First-principles data

HSE06 run on CrSiTe3 (chromium silicon telluride), neutral chromium on the silicon site in a sheet, 30-site supercell finished: total spin moment per cell = 20 μ_B, maximum local spin moment = 3.469 μ_B